Computed values

Formula; Symmetry; Theory; Remark; Mixing enthalpy with respect to R3m ZnAlAsS and R3m ZnAlPS [meV atom⁻¹]
monoclinic Zn₃Al₃As₂PS₃; Cm; DFT-HSE06; doubtful: it includes the strain energy of another functional's geometry; 0.418